Computed values

rhombohedral AgCu2Sn4 (R-3m); PET-MAD-S 1.6 (machine-learned potential); C44: 29.76 GPa; Poisson's ratio (Voigt–Reuss–Hill average): 0.330; polycrystalline longitudinal sound velocity: 3.706 km s⁻¹; v_t (polycrystal): 1.867 km s⁻¹; elastic-constant Debye temperature T_D: 224.3 K
hexagonal Ba2PbBr3I3 (P-62m); AM05; calculated energy gap: 2.87 eV
orthorhombic LuNiAl2 (Cmcm), (001) facet, 13.5 Å thick film; r2SCAN; electronic DOS in a window of about ±0.2 eV centered on the Fermi energy: 0.486 states/eV per atom
MgCN2 (Pnma), O substituting for N (site 2 of 2), 1 in 16; r²SCAN+rVV10; total magnetic moment per cell: 1 Bohr magnetons; largest single-site spin moment (m_max): 0.216 Bohr magnetons